{"formula": "breaking of the Si-O bond in a cluster model of SiO₂, Si(OSiH₃)F₂-OSiH₃, on reaction with H₂SO₄ in the aqueous phase", "case": "3 additional explicit water molecules, 1 M preassociated etchant, associative pathway", "xc": "PBE0-D3(BJ)/SMD//B3LYP-D4", "remark": "this method missed its lab check; the change with temperature is unreliable", "log10 of the reaction rate per bond in 1/s from the Eyring equation at 80 °C with the preassociated etchant complex at 1 M": 0.3, "log10 of the reaction rate per bond in 1/s from the Eyring equation at 160 °C with the preassociated etchant complex at 1 M": 0.7}
{"formula": "SiCl₂F₂* → SiCl₂F* + F* on the Si-terminated Mo₃Si(110) surface", "xc": "rev-vdW-DF2", "remark": "this method missed its lab check; DFT didn't follow the whole path", "forward barrier E_a,fwd, referenced to the adsorbed reactant [eV]": 0.32, "transition-state energy relative to the gas-phase reactant [eV]": -0.03}
{"formula": "gas-phase dissociative ionization e⁻ + SnMe3(SiMe3) → SnMe2(SiMe3)⁺ + CH3 + 2 e⁻", "xc": "r2SCAN-D4//ωB97X-D3(BJ)", "remark": "not checked against measurements", "thermochemical threshold E_th(0 K) [eV]": 8.63}
{"formula": "F-transfer step from adsorbed PF₃ to the Ru(0001) surface, PF₃* → PF₂* + F*", "xc": "rev-vdW-DF2", "remark": "not checked against measurements", "reaction energy for separately adsorbed reactants and products [eV]": -0.05}
{"formula": "acid dissociation [Ge(OH)₃(H₂O)₂]⁺(aq) ⇌ [Ge(OH)₄](aq) + H₂O + H⁺(aq)", "xc": "ωB97M-V/SMD//B3LYP-D4 with no outer waters and a literature proton hydration energy", "remark": "this method missed its lab check; the method's mean absolute error on like measurements is 4.1 log units", "acidity constant pK_a at 25 °C": -10.9, "standard reaction free energy ΔG° at 25 °C [kJ/mol]": -62.4}
{"formula": "reaction Mo(cyclo[C(CH2CH2)CHCHCHCH])(EtCp)* → Mo(EtCp)* + cyclo[C(CH2CH2)CHCHCHCH]* on Mo(110)", "xc": "RPBE//rev-vdW-DF2", "remark": "this method puts whole depositions too far uphill", "reaction energy for separately adsorbed reactants and products [eV]": -0.07}
{"formula": "coincidence interface of Ir(111) with Ta-terminated WC-type TaN(0001)", "case": "near-coincidence 16:13 cell, rotated through 13.9°, TaN layer under 2.7% and 2.7% in-plane strain", "xc": "GGA-PBEsol", "remark": "not checked against measurements; an idealized interface", "work of separation for cohesive failure in the Ir, leaving its interfacial layer bonded to the other side [J m-2]": 4.13}
{"formula": "a-InZnO (In:Zn = 1:3)", "case": "In atom (bonded to 5 O; to 6 O without the defect; 2.44 Å from the defect) at an O vacancy holding two H (charge +2; as one H on metal and a hydroxyl; the missing O was bonded to 1 In and 3 Zn; nearest metals Zn at 2.0 Å, Zn at 2.3 Å, Zn at 2.4 Å, In at 2.4 Å and Zn at 3.2 Å)", "xc": "r²SCAN", "remark": "not checked against measurements; a learned potential made the glass; without the cell's charged background, about 0.2 eV higher per unit of positive charge; with the core hole its sign may differ", "ΔE_B(In 1s, initial state) with respect to the pristine-film In average [eV]": 0.80, "initial-state contribution to the In 1s binding energy shift, referenced to the same atom with no defect present [eV]": 0.47}
{"formula": "a-InGaO (In:Ga = 1:1)", "case": "In atom (with a share of the trapped electrons; neighbours O at 2.11, 2.15 and 2.20 Å; nearest metal Ga at 2.62 Å; 1.71 Å from the defect) at an O vacancy (charge 0; the missing O was bonded to 2 In and 1 Ga; nearest metals Ga at 1.5 Å, In at 1.7 Å, In at 2.7 Å, Ga at 3.1 Å and Ga at 3.2 Å)", "xc": "r²SCAN", "remark": "such values missed their lab check, which had only other elements; a learned potential made the glass", "¹¹⁵In nuclear quadrupole coupling constant (C_Q) [MHz]": -286, "η_Q": 0.33}
{"formula": "β-Ga₂O₃ (space group C2/m) doped with 1.6×10²¹ cm⁻³ Ce (4.17% substitution on the Ga sublattice)", "case": "uncharged dopants in a regular array, each next to 6 oxygen atoms, r2SCAN lattice as before doping, mirror-only site symmetry, SOC ignored", "xc": "HSE06 on r2SCAN geometries", "remark": "not checked against measurements", "electron–dopant coupling strength (RMS matrix element × cell volume, Δk = 0.67 Å⁻¹, 1.21 eV from the CB edge) [eV Å³]": 50}
{"formula": "SiH₃Cl/C54-TiSi₂(111) (Si-terminated)", "xc": "RPBE//rev-vdW-DF2", "remark": "the same calculation in rev-vdW-DF2 missed its lab check; a pose with a barely broken bond is lower; some starts fell apart, so it may be short-lived", "ΔE_ads (negative for stable adsorption) [eV]": 0.14, "formation energy w.r.t. SiH₄(g) + HCl(g) + H₂(g) [eV]": -0.54}
{"formula": "the gas-phase dissociative ionization e⁻ + Rh(hfac)(CO) → Rh(hfac) + CO⁺ + 2 e⁻", "case": "hfac: hexafluoroacetylacetonato", "xc": "B2GP-PLYP-D3(BJ)//ωB97X-D3(BJ)", "remark": "not checked against measurements; a ground state's spin is unsure", "thermochemical threshold E_th(0 K) [eV]": 16.27}
{"formula": "GaN(0001) surface with 3/4 of the topmost Ga atoms terminated by OH and the remaining 1/4 by H₂O", "case": "Hf atom (in Cl3Hf; bonded to 3 Cl, and to 3 O of the surface) of the adsorbed product of the step O-H* + HfCl4 → O-HfCl3* + HCl, surface coverage 0.95 nm⁻²", "xc": "HSE06 ΔSCF on r2SCAN+rVV10 geometries", "remark": "not checked against measurements; the slab has an unscreened polarization field; the surface is metastable, as it has a lower form; the product may have lower forms; less sure for a transition metal in a compound", "Hf 4f7/2 BE shift from Hf with 4 bonded Cl neighbors in HfCl₄ vapor [eV]": -2.20}
{"formula": "4-cation-layer free-standing (101̄0) slab of hexagonal wurtzite ZnO (P63mc)", "case": "before adsorption", "xc": "r2SCAN+rVV10", "remark": "not checked against measurements; the k-mesh can miss a band edge", "ionisation energy (mean of both faces) [eV]": 5.92, "mean electron affinity of the two faces [eV]": 4.68, "calculated E_g (counting any surface states) [eV]": 1.2}
{"formula": "clean bixbyite In₂O₃(111) surface", "case": "surface In atom (bonded to 5 O, and to Cl of the adsorbate; 0.9 Å below the adsorbate-free surface's top heavy atom; one of 2 alike) beside reacted MoO2Cl2 (split into ClMoO2 (on In and O) and Cl (on In)), surface coverage 0.56 nm⁻²", "xc": "PBEsol ΔSCF on r2SCAN+rVV10 geometries", "remark": "its lab check passed, but had no case like this; other products may be lower", "In 3d5/2 BE shift from the substrate signal [eV]": 0.04}
{"formula": "dissociative ionization of gas-phase BrNO by electron impact to give NBr⁺ + O + 2e⁻", "xc": "ωB97M-V//ωB97X-D3(BJ)", "remark": "not checked against measurements", "thermochemical threshold E_th(0 K) [eV]": 15.91}